Q: What does HSE give for FeBiBa2Se5 [Pnma]?
A: The computed smallest valence-to-conduction band separation at the same k-point is 1.87 eV and the computed band gap with SOC is 1.73 eV.

Q: What does r2SCANh give for Zn7SrSi8Sb4As12 [P1] (non-spin-polarized)?
A: The crystallographic density D_x is 4.79 g/cm^3.

Task: estimate the r2SCAN+rVV10 result for Sr4Ni [Cmcm] (no spin).
Answer: crystallographic density D_x 3.15 g/cm^3, E_coh 2.49 eV/atom and DOS at the Fermi level 0.954 per eV per atom

Task: estimate the r²SCAN result for Ti2Co21B6 [Fm-3m].
Answer: crystallographic density D_x 8.22 g/cm^3, energy above the convex hull of competing phases 50 meV per atom, E_coh 5.25 eV/atom and DOS at the Fermi level 0.79 per eV per atom

Q: What does r2SCAN+rVV10 give for Dy3AsSe2 [Immm]?
A: The crystallographic density D_x is 8.46 g/cm^3, the energy above the convex hull of competing phases is -4 meV per atom and the DOS at the Fermi level is 0.37 per eV per atom.

Q: What does r²SCAN give for cobalt antimony sulfide [P213]?
A: The crystallographic density D_x is 7.12 g/cm^3, the energy above the convex hull of competing phases is 21 meV per atom and the E_coh is 3.73 eV/atom.
In experiments on CoSbS (P213), the density is 7.08 g/cm³ (ullmannite type, 298 K, high-pressure modification, X-ray density).

Q: What does r²SCAN give for Cu2LiSi [Fm-3m]?
A: The shear modulus of elasticity is 63 GPa and the E-modulus is 161 GPa.

Q: What does r²SCAN give for CrNb36Si23 [Pmm2]?
A: The largest atomic magnetic moment is 2.37 μ_B, the saturation magnetisation μ_0M_s is 0.03 T, the magnitude of the spin polarization at the Fermi level is 4 % and the energy change from FM to the most stable non-FM ordering is 7 meV per magnetic atom.

Q: What does r²SCAN give for Fe3ZrGe2 [P6/mmm]?
A: The volume per atom is 14.6 Å^3/atom.

Task: estimate the the study of a defect (r2SCAN, against HSE06's band edges) result for interstitial Cu in Y2MoO6 [C2/c].
Answer: energy of formation of the defect with the Fermi energy at the gap centre, in the growth limit that favours it 1.57 eV and ΔE_f of the interstitial (E_F at mid-gap, μ of the pure element) 1.57 eV

Q: What does r²SCAN give for Co2Fe8Si [R-3m] (remark: 47% if the elements aren't told apart)?
A: The Wulff area fraction of the main facet family is 23 %.

Task: estimate the r²SCAN result for PtAg40Au15 [P1].
Answer: computed energy gap 0.00 eV